Calculated properties

Compound; Space group; System; Method; Remark; Calculated band gap [eV]
HfSiC2; Pmc21; (010) surface, 12.4 Å film; GW (G0W0@r2SCAN); -; 1.05
Sr8Ag; I4/mmm; -; HISS; -; 0.00
(110)-oriented monoclinic NbMoGe4 surface; C2/m; film 9.3 angstroms in thickness; HSE; -; 0.00
monoclinic ordered AuRhGeSe2.5S1.5; Cm; -; HSE; -; 0.90
(100)-oriented monoclinic ordered PbSnSe0.5Te1.5 surface; C2/m; film 7.3 angstroms in thickness; r²SCAN; -; 0.00
(100)-oriented orthorhombic ordered InAs0.8Sb0.2 surface; Imm2; film 8.7 angstroms in thickness; HISS+SOC; -; 1.59
orthorhombic ordered Sn0.75Ge0.25Se; Cmc2_1; -; rev-vdW-DF2; -; 0.63
KCrSeTe; R3m; (11-20) surface, 5.9 Å film; HSE; doubtful: the run may have ended in a false, metastable or unconverged electronic or spin state; 0.00